DFT results

An In atom (bonded to 6 O; 3.88 Å from the defect) at interstitial H (charge +1; as a hydroxyl; nearest metals Zn at 2.5 Å, Zn at 2.6 Å, Zn at 2.6 Å, In at 2.7 Å and In at 3.2 Å) in low-density amorphous InGaZnO₄ (5.24 g/cm³) was studied in r2SCAN (remark: not checked against measurements; a learned potential made the glass; includes a lasting rearrangement of the glass; without the cell's charged background, about 0.2 eV higher per unit of positive charge; with the core hole its sign may differ), where its initial-state In 1s core-level shift (CLS) from the mean In binding energy in the defect-free film equals -0.13 eV and its In 1s binding energy shift in the initial-state approximation, relative to the same atom without the defect equals 0.12 eV. Within r2SCAN, an In atom (bonded to 5 O; 3.13 Å from the defect) at interstitial H (charge -1; as a hydroxyl; nearest metals Zn at 2.3 Å, Ga at 2.5 Å, Ga at 2.5 Å, Zn at 2.6 Å and Zn at 2.8 Å) in a-InGaZnO (In:Ga:Zn = 2:1:2) (remark: not checked against measurements; a learned potential made the glass; metals trap two of the electrons, and in HSE06 such forms are almost never as stable as charge +1; without the cell's charged background, about 0.2 eV higher per unit of positive charge; with the core hole its sign may differ) is found to have an initial-state In 1s core-level shift (CLS) from the mean In binding energy in the defect-free film of -0.41 eV and an In 1s binding energy shift in the initial-state approximation, relative to the same atom without the defect of 0.10 eV. Within r2SCAN, an In atom (bonded to 6 O; 3.57 Å from the defect) at interstitial H (charge -1; as H on metal; nearest metals In at 1.9 Å, In at 2.0 Å, Ga at 3.0 Å, In at 3.1 Å and In at 3.4 Å) in amorphous In-Ga-O with In:Ga = 3:1 (remark: not checked against measurements; a learned potential made the glass; usually not the lowest form at this charge; includes a lasting rearrangement of the glass; without the cell's charged background, about 0.2 eV higher per unit of positive charge; with the core hole its sign may differ) is found to have an initial-state In 1s core-level shift (CLS) from the mean In binding energy in the defect-free film of -0.14 eV and an In 1s binding energy shift in the initial-state approximation, relative to the same atom without the defect of 0.19 eV. Within r2SCAN, an In atom (bonded to 5 O; to 6 O without the defect; 3.00 Å from the defect) at interstitial H (charge -1; as a hydroxyl; nearest metals In at 2.6 Å, In at 2.7 Å, In at 3.0 Å, In at 3.1 Å and In at 3.2 Å) in In₂O₃ in the amorphous phase (remark: not checked against measurements; a learned potential made the glass; it may ionize in a larger cell; metals trap two of the electrons, and in HSE06 such forms are almost never as stable as charge +1; includes a lasting rearrangement of the glass; without the cell's charged background, about 0.2 eV higher per unit of positive charge; with the core hole its sign may differ) is found to have an initial-state In 1s core-level shift (CLS) from the mean In binding energy in the defect-free film of -0.02 eV and an In 1s binding energy shift in the initial-state approximation, relative to the same atom without the defect of 0.22 eV.